amorphous SiO<sub>2</sub> with 4.1 OH/nm², reaction [C2H3O2]* + HfCp2Cl2 → Cl* + [C2H3O2]Hf(C5H5)2Cl (HfCp2Cl2 = dichlorobis(cyclopentadienyl)hafnium) at a full inhibitor layer of acetic acid (bound by AcOH + OH* → C2H3O2* + H2O; 3.4 per nm²), 1.45 nm² supercell, gas pressure 10 Pa by transition-state theory on HSE06-D3(BJ)//r2SCAN+rVV10 (remark: not checked against measurements; a spectator ligand has slipped on or left its metal; from a constrained structure, not a true saddle; one patch of a glass that a learned potential made; the slab has a lower form; with estimated vibrations) → Arrhenius E<sub>a</sub> of the reaction from the adsorbed state at 250 °C 2.31 eV, log10 of the surface reaction rate constant relative to the adsorbed state, k in s⁻¹, T = 250 °C -11.6, log10 k<sub>r</sub> (reverse reaction, k<sub>r</sub> in s⁻¹) at 250 °C 1.1, log10 of the reactive uptake coefficient at 250 °C -20.6
bare W(110) slab, reaction [Cl]* + Hf(NMe2)4 → NMe2* + [Cl]Hf(NMe2)3 (Hf(NMe2)4 = tetrakis(dimethylamido)hafnium) at a full inhibitor layer of trichloro(propyl)silane (bound by Si(nPr)Cl3 → SiC3H7* + 3 Cl*; 1.3 per nm²), 1.48 nm² supercell, gas pressure 10 Pa by transition-state theory on rev-vdW-DF2//r2SCAN+rVV10 (remark: not checked against measurements; from a constrained structure, not a true saddle; with estimated vibrations) → Arrhenius E<sub>a</sub> of the reaction from the adsorbed state at 250 °C 0.61 eV, log10 of the surface reaction rate constant relative to the adsorbed state, k in s⁻¹, T = 250 °C 7.2, log10 of the reactive uptake coefficient at 250 °C -4.5